DFT results

PBEsol run on AuPt3 (No. 47) finished: N(E) within ~0.4 eV of EF = 1.237 states/eV per atom
optB88-vdW run on CuMg4Pd5 (No. 123), (101) slab, film thickness 12.3 Å finished: N(E) within ~0.2 eV of EF = 0.314 states/eV per atom